Relaxed structures from a DFT study of interstitial O near the interface of amorphous Al2O3 on amorphous SiO2

They can include metastable forms and reference structures, such as a clean host or a free molecule. Learned potentials proposed many of the starting structures, and made any amorphous part.

A periodic cell (Al52O149Si35, charge +2), relaxed in r2SCAN:
236
Lattice="11 0 0 0 11 0 0 0 24.3453" pbc="T T T"
Al 2.413 8.367 0.022
Al 5.359 0.986 0.118
Al 2.509 2.9 0.12
O 2.881 6.341 0.17
Si 7.125 7.393 0.226
O 1.06 1.936 0.363
Si 8.898 5.128 0.392
O 4.213 8.687 0.35
O 4.078 2.144 0.497
Al 6.003 4.796 0.565
O 2.392 10.268 0.574
Al 0.9 0.194 0.733
Al 10.53 2.785 0.828
O 7.656 4.324 1.131
O 9.45 1.518 1.179
O 6.072 6.523 1.17
Al 9.846 7.746 1.204
O 8.089 8.288 1.231
O 9.552 6.02 1.623
Al 3.84 9.995 1.589
O 5.142 0.178 1.73
O 1.88 7.973 1.679
O 2.65 3.701 1.755
Al 2.397 6.29 1.911
O 5.446 4.089 2.067
Al 4.179 2.929 2.163
O 10.922 3.515 2.395
O 0.626 10.838 2.482
Al 8.513 1.235 2.564
O 10.524 8.501 2.577
Al 7.417 9.064 2.812
Al 1.267 9.166 2.848
O 7.496 10.809 2.781
O 1.184 5.516 2.922
Al 5.443 6.75 2.905
Al 7.132 4.083 2.976
Al 10.332 5.131 2.958
O 5.81 8.437 2.976
O 7.099 2.248 3.109
Al 5.933 0.843 3.241
Al 1.531 3.665 3.178
O 3.695 6.405 3.174
O 3.073 9.86 3.165
O 4.427 1.983 3.629
O 8.767 4.37 3.671
Al 0.338 0.851 3.893
O 1.672 1.976 3.875
O 6.38 5.585 3.929
O 9.606 1.309 3.967
O 8.4 8.35 4.071
O 10.173 6.23 4.32
Al 10.211 7.966 4.301
O 2.751 4.056 4.446
O 0.985 8.523 4.492
Al 3.867 10.275 4.665
O 5.557 10.834 4.688
Al 3.049 5.74 4.771
Al 3.164 2.326 4.982
Al 9.134 5.132 5.327
Al 9.422 2.297 5.423
O 10.885 3.234 5.426
O 0.273 10.872 5.432
O 3.011 0.522 5.6
O 3.574 8.783 5.595
O 4.42 5.699 5.828
Al 6.237 5.907 5.754
Al 7.907 8.178 5.777
Al 1.882 8.311 5.945
O 8.361 3.575 6.037
O 8.031 6.349 6.021
O 2 6.571 6.112
O 7.992 10.004 6.102
O 6.132 7.699 6.166
O 9.853 8.316 6.164
Al 6.514 10.98 6.211
Al 9.736 10.367 6.397
Al 1.607 0.139 6.576
O 6.569 1.6 6.733
O 3.544 2.943 6.696
O 10.306 5.404 6.704
O 9.5 1.159 6.754
Al 4.733 8.478 6.859
Al 0.01 3.865 7.025
O 6.11 4.566 7.034
Al 7.128 3.148 7.191
Al 4.34 4.539 7.271
O 1.721 9.495 7.332
O 5.602 9.962 7.272
Al 9.803 6.829 7.575
O 1.276 1.436 7.709
O 1.563 4.213 7.693
Al 1.839 5.933 7.824
O 10.274 10.405 8.138
Al 10.515 1.276 8.322
Al 2.528 2.788 8.261
O 3.541 5.876 8.335
O 10.129 3.068 8.375
O 0.443 6.932 8.442
O 8.779 8.042 8.498
O 3.994 8.714 8.518
O 8.71 5.654 8.743
O 7.556 0.65 9.026
O 7.366 3.298 9.001
O 4.26 3.622 8.994
Al 2.423 9.378 9
Al 5.609 9.53 8.996
O 7.491 10.277 9.001
Al 9.2 9.558 9.17
Al 9.004 4.025 9.35
Al 7.744 6.952 9.427
O 6.273 7.983 9.657
O 5.145 0.016 9.8
Al 5.837 3.727 9.837
O 1.915 2.702 9.95
O 2.457 10.857 9.969
Al 3.697 5.358 10.136
O 10.769 0.987 10.194
O 1.747 5.444 10.174
Al 0.669 6.862 10.227
O 1.878 8.212 10.281
O 5.627 5.363 10.368
Al 6.508 0.886 10.677
Al 1.574 1.224 10.843
O 9.396 9.862 10.83
O 9.772 4.131 10.903
O 8.205 1.164 11.148
O 3.995 6.888 11.131
O 10.284 7.293 11.126
O 5.868 2.531 11.172
O 7.769 6.737 11.161
Al 4.003 10.801 11.172
Si 9.623 0.387 11.262
Al 1.507 3.946 11.281
Al 5.856 7.01 11.259
Si 2.89 7.975 11.624
O 3.312 4.175 11.694
O 3.648 9.306 11.923
O 5.719 0.033 12.038
O 3.063 0.974 12.098
O 0.911 2.342 12.2
Si 9.054 7.098 12.15
O 7.583 4.045 12.273
Si 9.183 4.306 12.407
O 0.857 4.925 12.601
Si 6.4 3.086 12.697
O 1.903 7.355 12.714
O 10.184 0.584 12.752
O 6.022 7.856 12.784
O 9.297 5.777 13.042
O 8.593 8.29 13.131
Si 10.771 2 13.346
Si 3.662 4.083 13.306
O 9.694 3.171 13.404
O 5.277 4.005 13.387
Si 6.054 0.322 13.603
O 6.793 1.788 13.579
Si 1.56 5.989 13.564
Si 3.209 1.13 13.742
Si 7.101 8.479 13.805
O 3.098 2.723 14.002
O 2.998 5.353 14.056
O 6.918 10.091 14.126
O 4.614 0.542 14.289
O 2.084 0.233 14.452
O 0.59 6.447 14.741
O 0.128 1.76 14.887
O 7.06 7.775 15.253
Si 1.035 0.643 15.626
Si 10.928 6.546 16.198
O 0.214 10.384 16.156
O 9.752 5.452 16.431
O 10.288 8.015 16.448
O 1.828 1.314 16.832
Si 6.853 7.875 16.85
O 5.373 7.329 17.203
O 1.112 6.299 17.254
O 7.073 9.447 17.308
Si 10.656 9.354 17.273
O 8.122 1.207 17.609
O 1.72 3.763 17.641
O 7.765 6.751 17.573
Si 8.803 5.533 17.752
O 3.187 8.358 17.914
O 8.152 4.032 17.955
Si 1.871 2.247 18.131
O 9.426 10.005 18.071
Si 7.943 10.61 18.09
Si 1.854 5.26 18.222
O 3.406 5.721 18.239
Si 4.203 7.141 18.27
O 0.692 8.987 18.441
Si 7.978 2.54 18.592
O 3.296 2.018 18.868
O 9.725 6.06 18.986
Si 2.184 9.01 18.994
O 0.736 1.769 19.215
O 6.497 2.3 19.245
O 2.587 10.529 19.271
O 7.272 10.783 19.569
O 1.113 5.245 19.676
O 4.716 7.282 19.82
Si 3.314 0.795 19.933
O 9.03 2.454 19.851
O 4.813 0.397 20.244
Si 6.31 0.958 20.16
Si 10.677 5.744 20.256
O 2.327 8.114 20.34
Si 0.789 1.408 20.808
Si 3.664 7.516 21.038
O 9.754 4.71 21.083
O 2.369 1.239 21.203
Si 9.562 3.144 21.229
O 10.962 0.099 21.262
O 10.992 6.854 21.354
O 0.036 2.582 21.624
O 6.605 1.362 21.672
O 3.371 6.185 21.894
O 4.286 8.618 22.047
O 9.904 8.979 22.122
O 8.524 2.875 22.44
Si 10.099 10.526 22.521
Si 0.008 7.873 22.586
O 8.679 0.259 22.713
Si 7.703 1.534 22.826
O 1.509 8.368 22.917
O 2.482 4.063 23.233
Si 3.43 5.353 23.273
Si 5.065 9.133 23.33
O 5.148 10.705 23.359
O 6.475 8.341 23.481
O 4.956 4.893 23.59
O 7.999 6.202 23.863
O 10.826 10.52 23.949
O 10.474 7.349 24.021
O 6.887 1.732 24.203
O 10.016 4.15 24.209

A periodic cell (Al52O149Si35), relaxed in r2SCAN:
236
Lattice="11 0 0 0 11 0 0 0 24.3453" pbc="T T T"
Al 2.39 8.411 0.041
Al 5.361 0.994 0.15
Al 2.51 2.911 0.141
O 2.877 6.34 0.193
Si 7.127 7.411 0.238
O 1.057 1.952 0.365
Si 8.901 5.149 0.404
O 4.197 8.695 0.356
O 4.082 2.16 0.513
Al 5.998 4.809 0.58
O 2.395 10.29 0.595
Al 0.892 0.213 0.751
Al 10.524 2.805 0.837
O 7.652 4.344 1.132
O 9.445 1.533 1.164
O 6.07 6.537 1.17
Al 9.846 7.761 1.224
O 8.088 8.308 1.239
O 9.545 6.035 1.641
Al 3.847 10 1.617
O 1.863 7.994 1.69
O 5.142 0.19 1.755
O 2.644 3.708 1.767
Al 2.383 6.311 1.927
O 5.436 4.112 2.078
Al 4.175 2.945 2.187
O 10.921 3.539 2.394
O 0.62 10.86 2.496
Al 8.506 1.264 2.551
O 10.511 8.533 2.592
Al 7.402 9.096 2.822
O 7.497 10.835 2.781
Al 5.435 6.771 2.907
O 5.791 8.463 2.933
Al 1.256 9.188 2.869
Al 7.133 4.104 2.993
Al 10.321 5.142 2.984
O 1.189 5.534 2.952
O 7.087 2.271 3.083
Al 1.519 3.678 3.194
O 3.69 6.43 3.173
O 3.062 9.869 3.179
Al 5.934 0.86 3.292
O 4.422 1.989 3.641
O 8.761 4.374 3.687
Al 0.323 0.877 3.909
O 1.671 1.986 3.875
O 6.376 5.616 3.926
O 9.599 1.352 3.951
O 8.376 8.39 4.082
O 10.155 6.27 4.312
Al 10.189 7.998 4.321
O 2.764 4.064 4.437
O 0.973 8.54 4.504
Al 3.863 10.288 4.681
O 5.551 10.806 4.697
Al 3.03 5.752 4.767
Al 3.161 2.331 4.991
Al 9.126 5.195 5.336
Al 9.402 2.368 5.394
O 10.891 3.281 5.393
O 0.249 10.888 5.436
O 2.989 0.529 5.606
O 3.549 8.797 5.599
O 4.405 5.71 5.814
Al 6.221 5.943 5.756
Al 7.883 8.226 5.793
O 8.01 6.397 6.022
Al 1.865 8.321 5.959
O 8.405 3.662 6.075
O 1.99 6.58 6.11
O 6.104 7.735 6.142
O 7.965 10.041 6.131
O 9.835 8.348 6.17
Al 6.508 0.067 6.275
O 6.522 1.756 6.377
Al 9.694 10.425 6.414
Al 1.582 0.145 6.584
O 9.493 1.223 6.721
O 3.526 2.953 6.689
O 10.319 5.464 6.7
Al 4.724 8.525 6.858
Al 10.987 3.903 7.002
O 6.1 4.607 7.025
Al 7.104 3.167 7.118
Al 4.335 4.545 7.26
O 1.687 9.502 7.342
O 5.587 9.996 7.279
Al 9.814 6.879 7.589
O 1.252 1.445 7.705
O 1.546 4.222 7.677
Al 1.837 5.935 7.822
O 10.178 10.455 8.15
Al 2.505 2.792 8.246
Al 10.475 1.304 8.331
O 3.537 5.866 8.328
O 10.132 3.1 8.359
O 0.46 6.954 8.444
O 8.794 8.077 8.525
O 3.973 8.705 8.502
O 8.714 5.674 8.731
O 7.388 0.613 8.801
O 7.356 3.294 8.933
O 4.248 3.612 8.977
Al 2.41 9.37 9.008
Al 5.614 9.53 9.006
Al 9.091 9.634 9.22
Al 8.981 4.032 9.318
O 7.362 10.19 9.303
Al 7.75 6.969 9.413
O 6.23 7.909 9.635
O 5.048 0.018 9.75
Al 5.835 3.662 9.812
O 1.914 2.701 9.936
O 2.402 10.838 9.974
Al 3.706 5.319 10.122
O 10.761 1.032 10.191
O 1.75 5.431 10.164
Al 0.677 6.853 10.224
O 1.888 8.19 10.297
O 5.617 5.293 10.383
Al 6.63 0.752 10.519
Al 1.546 1.217 10.818
O 9.582 9.816 10.841
O 9.763 4.122 10.874
O 5.904 2.436 11.105
O 7.777 6.714 11.145
O 3.997 6.851 11.125
Al 4.013 10.8 11.149
O 8.231 1.075 11.215
Al 5.857 6.95 11.237
O 10.31 7.214 11.164
Si 9.648 0.355 11.281
Al 1.504 3.938 11.267
Si 2.913 7.957 11.622
O 3.305 4.14 11.681
O 3.669 9.293 11.903
O 5.759 10.973 11.955
O 3.054 0.951 12.087
Si 9.058 7.039 12.149
O 0.94 2.364 12.19
O 7.578 3.986 12.232
Si 9.168 4.253 12.376
Si 6.41 2.989 12.618
O 0.873 4.929 12.595
O 10.31 0.538 12.749
O 1.961 7.349 12.754
O 6.024 7.776 12.783
O 9.268 5.714 13.046
O 8.597 8.226 13.14
Si 10.804 1.982 13.323
O 5.294 3.927 13.321
Si 3.684 4.027 13.279
O 9.695 3.123 13.372
Si 6.075 0.261 13.514
O 6.783 1.734 13.566
Si 1.601 5.964 13.561
Si 3.23 1.084 13.72
Si 7.099 8.425 13.788
O 3.131 2.675 14.007
O 3.031 5.298 14.047
O 6.922 10.035 14.088
O 4.63 0.454 14.218
O 2.11 0.208 14.473
O 0.642 6.409 14.76
O 0.173 1.788 14.876
O 7.048 7.747 15.256
Si 1.051 0.654 15.616
Si 10.964 6.538 16.202
O 0.202 10.412 16.154
O 9.783 5.451 16.45
O 10.33 8.014 16.43
O 1.836 1.313 16.839
Si 6.859 7.859 16.85
O 5.388 7.303 17.232
O 1.13 6.303 17.285
O 7.073 9.437 17.305
Si 10.669 9.359 17.259
O 8.149 1.199 17.615
O 7.788 6.748 17.574
O 1.718 3.761 17.662
Si 8.831 5.537 17.768
O 3.202 8.351 17.919
O 8.187 4.031 17.974
Si 1.874 2.24 18.139
O 9.426 9.977 18.064
Si 7.95 10.6 18.084
Si 1.856 5.256 18.253
O 3.412 5.712 18.276
Si 4.212 7.133 18.292
O 0.711 9.008 18.427
Si 8.004 2.532 18.603
O 3.302 2.022 18.874
O 9.747 6.081 18.999
Si 2.197 9.011 18.992
O 0.746 1.75 19.22
O 6.517 2.297 19.242
O 2.616 10.525 19.27
O 7.274 10.774 19.56
O 1.111 5.232 19.702
O 4.715 7.285 19.844
Si 3.326 0.797 19.938
O 9.049 2.432 19.865
O 4.827 0.41 20.244
Si 6.33 0.96 20.164
Si 10.672 5.739 20.284
O 2.325 8.116 20.339
Si 0.795 1.406 20.822
O 9.725 4.705 21.08
Si 3.657 7.53 21.058
O 2.38 1.234 21.206
Si 9.575 3.136 21.243
O 10.968 0.105 21.278
O 0.001 6.832 21.392
O 0.066 2.607 21.614
O 6.631 1.343 21.674
O 3.371 6.199 21.915
O 4.29 8.64 22.048
O 9.919 8.972 22.128
O 8.555 2.847 22.458
Si 10.111 10.512 22.538
Si 0.018 7.875 22.611
O 8.681 0.232 22.735
Si 7.717 1.515 22.839
O 1.528 8.366 22.915
O 2.493 4.066 23.243
Si 3.429 5.365 23.297
Si 5.054 9.148 23.345
O 5.135 10.719 23.38
O 6.465 8.356 23.493
O 4.96 4.909 23.595
O 8.009 6.23 23.87
O 10.849 10.515 23.957
O 10.501 7.361 24.055
O 6.886 1.729 24.204
O 10.018 4.176 24.216

A periodic cell (Al52O149Si35, charge +1, net moment 1 μB), relaxed in r2SCAN:
236
Lattice="11 0 0 0 11 0 0 0 24.3453" pbc="T T T"
Al 2.395 8.385 0.018
Al 5.365 0.987 0.115
Al 2.514 2.9 0.121
O 2.885 6.336 0.173
Si 7.133 7.397 0.224
O 4.2 8.691 0.343
O 1.063 1.943 0.363
Si 8.914 5.138 0.395
O 4.085 2.147 0.497
Al 6.017 4.796 0.565
O 2.381 10.279 0.579
Al 0.881 0.204 0.738
Al 10.534 2.795 0.837
O 7.669 4.33 1.131
O 9.463 1.522 1.18
O 6.082 6.525 1.167
Al 9.858 7.749 1.196
O 8.098 8.294 1.224
O 9.553 6.027 1.636
Al 3.834 10.002 1.582
O 5.142 0.177 1.727
O 1.878 7.981 1.678
O 2.661 3.705 1.751
Al 2.4 6.3 1.909
O 5.456 4.095 2.068
Al 4.189 2.934 2.162
O 10.934 3.525 2.401
O 0.621 10.85 2.491
Al 8.518 1.243 2.557
O 10.524 8.509 2.574
Al 7.423 9.07 2.803
Al 1.262 9.179 2.844
O 7.501 10.814 2.773
O 1.207 5.527 2.943
Al 5.453 6.753 2.899
Al 7.148 4.085 2.978
Al 10.336 5.135 2.971
O 5.818 8.439 2.964
O 7.099 2.25 3.099
Al 5.937 0.843 3.237
Al 1.542 3.673 3.171
O 3.706 6.415 3.164
O 3.071 9.864 3.159
O 4.431 1.982 3.626
O 8.775 4.357 3.682
Al 0.333 0.873 3.897
O 1.682 1.98 3.869
O 6.386 5.593 3.931
O 9.598 1.316 3.971
O 8.4 8.36 4.066
O 10.176 6.24 4.323
Al 10.209 7.969 4.295
O 2.767 4.057 4.44
O 0.981 8.539 4.489
Al 3.043 5.746 4.75
Al 3.863 10.283 4.656
O 5.554 10.822 4.674
Al 3.167 2.329 4.978
Al 9.128 5.152 5.32
Al 9.412 2.314 5.421
O 10.901 3.208 5.439
O 0.268 10.884 5.436
O 3.01 0.526 5.601
O 3.569 8.792 5.59
O 4.411 5.708 5.82
Al 6.231 5.918 5.751
Al 7.902 8.194 5.769
Al 1.879 8.319 5.937
O 8.029 6.367 6.029
O 8.374 3.602 6.058
O 1.994 6.578 6.097
O 7.985 10.014 6.101
Al 6.508 0.001 6.2
O 6.126 7.712 6.158
O 9.849 8.325 6.164
Al 9.727 10.381 6.396
Al 1.603 0.144 6.574
O 6.553 1.63 6.658
O 3.535 2.949 6.698
O 10.31 5.41 6.701
O 9.489 1.171 6.756
Al 4.733 8.5 6.851
Al 10.998 3.868 7.023
O 6.102 4.58 7.033
Al 7.112 3.15 7.167
Al 4.332 4.547 7.261
O 1.719 9.498 7.331
O 5.601 9.98 7.268
Al 9.797 6.835 7.562
O 1.275 1.434 7.717
O 1.55 4.217 7.696
Al 1.829 5.937 7.798
O 10.267 10.412 8.136
Al 10.508 1.28 8.321
Al 2.517 2.794 8.256
O 3.526 5.88 8.327
O 10.129 3.071 8.381
O 0.442 6.933 8.437
O 8.791 8.043 8.509
O 3.997 8.722 8.515
O 8.701 5.653 8.737
O 7.567 0.638 9.031
O 7.354 3.29 8.988
O 4.251 3.632 8.998
Al 2.424 9.377 8.996
Al 5.619 9.536 8.989
O 7.493 10.261 9.03
Al 9.207 9.562 9.182
Al 8.989 4.023 9.339
Al 7.747 6.954 9.424
O 6.271 7.978 9.652
O 5.149 0.018 9.804
Al 5.833 3.72 9.833
O 1.918 2.702 9.951
O 2.455 10.855 9.969
Al 3.692 5.351 10.125
O 10.765 0.996 10.196
O 1.747 5.441 10.186
Al 0.669 6.856 10.218
O 1.877 8.208 10.278
O 5.625 5.356 10.37
Al 6.52 0.875 10.689
Al 1.565 1.224 10.838
O 9.45 9.846 10.837
O 9.745 4.128 10.899
O 3.994 6.882 11.124
O 10.29 7.269 11.133
O 8.204 1.135 11.176
O 5.87 2.525 11.175
O 7.769 6.734 11.158
Al 4 10.799 11.168
Si 9.629 0.375 11.271
Al 1.51 3.944 11.285
Al 5.855 7.004 11.252
Si 2.89 7.968 11.618
O 3.31 4.167 11.701
O 3.648 9.3 11.916
O 5.707 0.029 12.045
O 3.054 0.963 12.102
Si 9.055 7.087 12.149
O 0.915 2.348 12.198
O 7.569 4.043 12.292
Si 9.17 4.297 12.406
O 0.854 4.919 12.608
Si 6.39 3.076 12.703
O 1.912 7.349 12.717
O 10.216 0.571 12.755
O 6.021 7.845 12.783
O 9.29 5.767 13.045
O 8.59 8.28 13.131
Si 10.775 1.996 13.342
Si 3.654 4.073 13.311
O 9.687 3.158 13.395
O 5.268 3.997 13.395
Si 6.043 0.313 13.609
O 6.773 1.782 13.594
Si 1.557 5.984 13.566
Si 3.2 1.117 13.746
Si 7.099 8.468 13.805
O 3.095 2.711 14.008
O 2.992 5.342 14.064
O 6.912 10.081 14.125
O 4.601 0.521 14.296
O 2.072 0.225 14.458
O 0.588 6.45 14.74
O 0.132 1.772 14.887
O 7.058 7.768 15.254
Si 1.024 0.646 15.63
Si 10.929 6.545 16.201
O 0.189 10.397 16.16
O 9.752 5.452 16.43
O 10.293 8.015 16.447
O 1.824 1.312 16.835
Si 6.852 7.866 16.854
O 5.372 7.317 17.2
O 1.116 6.291 17.251
O 7.069 9.44 17.309
Si 10.652 9.354 17.278
O 8.132 1.199 17.615
O 1.713 3.755 17.647
O 7.766 6.742 17.573
Si 8.809 5.53 17.76
O 3.191 8.357 17.908
O 8.165 4.026 17.962
Si 1.864 2.239 18.14
O 9.419 9.988 18.084
Si 7.94 10.604 18.098
Si 1.849 5.254 18.229
O 3.403 5.716 18.24
Si 4.201 7.137 18.268
O 0.7 8.993 18.434
Si 7.985 2.533 18.604
O 3.293 2.016 18.87
O 9.737 6.068 18.98
Si 2.19 9.008 18.992
O 0.734 1.75 19.219
O 6.499 2.297 19.243
O 2.598 10.524 19.273
O 7.263 10.779 19.571
O 1.108 5.237 19.68
O 4.716 7.276 19.817
Si 3.314 0.794 19.939
O 9.033 2.439 19.863
O 4.814 0.405 20.249
Si 6.313 0.963 20.169
Si 10.67 5.739 20.264
O 2.329 8.105 20.332
Si 0.784 1.399 20.821
Si 3.665 7.515 21.037
O 9.736 4.707 21.077
O 2.37 1.238 21.206
Si 9.566 3.141 21.238
O 10.972 0.088 21.276
O 10.996 6.848 21.357
O 0.047 2.591 21.619
O 6.612 1.356 21.679
O 3.382 6.184 21.896
O 4.295 8.62 22.035
O 9.898 8.966 22.134
O 8.539 2.868 22.455
Si 10.101 10.508 22.531
Si 0.01 7.87 22.59
O 8.682 0.249 22.718
Si 7.713 1.528 22.829
O 1.517 8.363 22.904
O 2.497 4.059 23.23
Si 3.438 5.354 23.278
Si 5.059 9.134 23.327
O 5.138 10.706 23.36
O 6.47 8.343 23.484
O 4.966 4.896 23.592
O 8.009 6.207 23.863
O 10.501 7.327 24.03
O 10.826 10.504 23.96
O 6.893 1.727 24.207
O 10.035 4.165 24.218

A periodic cell (Al52O149Si35, charge +1, net moment 1 μB), relaxed in r2SCAN:
236
Lattice="11 0 0 0 11 0 0 0 24.3453" pbc="T T T"
Al 2.394 8.38 0.027
Al 5.355 0.992 0.125
Al 2.511 2.907 0.132
O 2.88 6.332 0.182
Si 7.133 7.408 0.231
O 4.199 8.684 0.347
O 1.063 1.945 0.364
Si 8.913 5.147 0.4
O 4.082 2.158 0.511
Al 6.014 4.806 0.571
O 2.384 10.273 0.585
Al 0.888 0.203 0.732
Al 10.533 2.804 0.827
O 7.666 4.34 1.136
O 9.455 1.534 1.159
O 6.077 6.535 1.168
Al 9.858 7.752 1.208
O 8.098 8.299 1.236
O 9.553 6.03 1.644
Al 3.839 9.996 1.59
O 5.138 0.18 1.734
O 1.865 7.974 1.682
O 2.647 3.716 1.762
Al 2.391 6.293 1.918
O 5.45 4.108 2.074
Al 4.18 2.952 2.174
O 10.933 3.543 2.388
Al 8.51 1.259 2.536
O 0.628 10.854 2.485
O 10.514 8.528 2.581
Al 7.415 9.09 2.805
Al 1.261 9.178 2.848
O 7.497 10.832 2.767
Al 5.444 6.766 2.898
Al 7.142 4.1 2.985
Al 10.33 5.141 2.988
O 1.205 5.537 2.981
O 5.811 8.454 2.957
O 7.096 2.264 3.101
Al 5.933 0.854 3.246
Al 1.526 3.679 3.193
O 3.699 6.425 3.165
O 3.071 9.857 3.165
O 4.426 1.988 3.627
O 8.773 4.352 3.696
Al 0.329 0.869 3.888
O 9.608 1.347 3.941
O 1.663 1.99 3.895
O 6.383 5.611 3.928
O 8.391 8.425 4.092
O 10.141 6.278 4.31
Al 10.193 8.004 4.308
O 2.778 4.06 4.434
O 0.97 8.553 4.497
Al 3.022 5.755 4.749
Al 3.867 10.278 4.663
O 5.555 10.828 4.681
Al 3.169 2.335 4.981
Al 9.401 2.415 5.339
Al 9.118 5.203 5.333
O 10.873 3.351 5.374
O 0.26 10.897 5.434
O 3.012 0.529 5.598
O 3.547 8.807 5.615
Al 6.213 5.945 5.748
O 4.394 5.721 5.814
Al 7.876 8.226 5.787
O 8.002 6.405 6.022
Al 1.858 8.329 5.951
O 8.366 3.659 6.062
O 1.979 6.589 6.108
O 6.098 7.738 6.149
Al 6.48 0.034 6.23
O 9.84 8.361 6.183
O 7.968 10.045 6.167
Al 9.705 10.455 6.377
Al 1.607 0.15 6.567
O 9.506 1.263 6.676
O 6.542 1.661 6.656
O 3.527 2.959 6.69
O 10.294 5.492 6.713
Al 4.716 8.518 6.88
Al 10.981 3.943 6.991
O 6.09 4.607 7.03
Al 7.101 3.177 7.149
Al 4.323 4.561 7.253
O 1.659 9.512 7.344
O 5.593 9.987 7.278
Al 9.8 6.923 7.583
O 1.262 1.45 7.691
O 1.54 4.235 7.677
Al 1.826 5.953 7.814
Al 2.511 2.81 8.243
O 10.076 10.526 8.162
Al 10.497 1.353 8.258
O 3.524 5.883 8.333
O 10.124 3.129 8.352
O 0.441 6.967 8.454
O 8.723 8.118 8.514
O 3.966 8.744 8.517
O 8.707 5.708 8.743
O 7.357 3.298 8.959
O 4.23 3.629 8.984
Al 2.39 9.362 9.004
Al 5.628 9.59 9.014
Al 8.804 9.755 9.033
Al 8.973 4.062 9.321
Al 7.697 6.981 9.394
O 7.251 10.391 9.387
O 6.188 7.917 9.634
O 4.97 0.103 9.726
Al 5.821 3.658 9.82
O 1.909 2.708 9.938
O 2.358 10.821 9.993
Al 3.698 5.318 10.119
O 10.782 1.077 10.154
O 1.729 5.43 10.172
Al 0.67 6.858 10.225
O 1.915 8.157 10.288
O 5.616 5.292 10.386
Al 6.543 0.672 10.523
Al 1.579 1.231 10.829
O 10.8 9.48 10.761
O 9.487 9.939 10.768
O 8.205 1.219 10.889
O 9.746 4.131 10.889
O 5.873 2.412 11.101
O 7.767 6.731 11.129
O 3.991 6.832 11.148
Al 3.966 10.791 11.14
Si 9.617 0.626 11.208
Al 5.837 6.956 11.236
O 10.304 7.255 11.199
Al 1.499 3.947 11.271
Si 2.911 7.942 11.63
O 3.296 4.136 11.685
O 3.659 9.287 11.905
O 5.752 10.915 11.953
O 3.048 0.966 12.082
O 0.904 2.34 12.198
O 7.562 3.971 12.23
Si 9.017 7.054 12.156
Si 9.143 4.278 12.39
Si 6.391 2.97 12.606
O 0.858 4.922 12.603
O 10.115 0.648 12.718
O 1.936 7.346 12.747
O 6.017 7.76 12.792
O 9.229 5.741 13.053
O 8.574 8.283 13.097
O 5.276 3.876 13.339
Si 3.667 4.027 13.287
Si 10.773 2.021 13.356
O 9.698 3.19 13.416
Si 6.056 0.245 13.514
O 6.827 1.688 13.494
Si 1.586 5.965 13.569
Si 3.204 1.101 13.723
Si 7.08 8.419 13.803
O 3.075 2.687 14.006
O 3.025 5.308 14.043
O 6.884 10.024 14.111
O 4.622 0.502 14.205
O 2.089 0.204 14.451
O 0.617 6.406 14.754
O 0.128 1.732 14.882
O 7.081 7.726 15.255
Si 1.043 0.621 15.626
Si 10.951 6.518 16.209
O 0.212 10.37 16.155
O 9.773 5.427 16.441
O 10.312 7.991 16.438
O 1.835 1.304 16.823
Si 6.868 7.838 16.855
O 5.387 7.291 17.205
O 1.131 6.278 17.27
Si 10.665 9.329 17.274
O 7.083 9.415 17.302
O 8.146 1.178 17.613
O 7.784 6.72 17.578
O 1.719 3.741 17.652
Si 8.827 5.508 17.768
O 3.201 8.329 17.904
O 8.181 4.005 17.966
Si 1.872 2.222 18.136
O 9.431 9.966 18.072
Si 7.951 10.582 18.091
Si 1.862 5.236 18.244
O 3.417 5.692 18.254
Si 4.215 7.114 18.273
O 0.71 8.971 18.432
Si 7.999 2.51 18.604
O 3.3 2 18.866
O 9.753 6.051 18.988
Si 2.203 8.988 18.985
O 0.741 1.726 19.209
O 6.511 2.275 19.239
O 2.614 10.507 19.248
O 7.271 10.756 19.564
O 1.12 5.216 19.694
O 4.726 7.265 19.822
Si 3.323 0.772 19.93
O 9.044 2.415 19.864
O 4.823 0.386 20.243
Si 6.323 0.941 20.165
Si 10.68 5.719 20.276
O 2.339 8.098 20.333
Si 0.788 1.379 20.812
Si 3.674 7.51 21.041
O 9.738 4.686 21.078
O 2.373 1.204 21.196
Si 9.577 3.119 21.24
O 10.959 0.079 21.268
O 0.005 6.822 21.374
O 0.065 2.58 21.609
O 6.622 1.336 21.674
O 3.385 6.183 21.903
O 4.306 8.619 22.035
O 9.907 8.95 22.132
O 8.557 2.835 22.459
Si 10.1 10.493 22.529
Si 0.017 7.857 22.598
O 8.673 0.216 22.728
Si 7.716 1.504 22.833
O 1.524 8.354 22.907
O 2.496 4.059 23.234
Si 3.437 5.354 23.284
Si 5.056 9.139 23.333
O 5.116 10.712 23.368
O 6.474 8.361 23.495
O 4.965 4.898 23.596
O 8.009 6.22 23.87
O 10.506 7.33 24.043
O 10.835 10.503 23.952
O 6.889 1.717 24.204
O 10.029 4.175 24.21
